elementary step CCHCHCO* + * → CHCHC* + CO* on Ru(10-11)
functional: rev-vdW-DF2
C-C distance in the transition state (breaking bond): 1.80 Å
magnitude of the transition state's imaginary frequency (rigid slab): 439 cm-1
net Bader charge on the adsorbate in the transition state: -1.18 e
zero-point correction to the forward barrier: -0.10 eV